Simulation summary

When Ti4CoAlN2 (P-6m2, hexagonal) (-3% uniaxial strain along [0001]) is calculated with SCAN, the electronic DOS in a window of about ±0.2 eV centered on the Fermi energy is 0.697 states/eV per atom.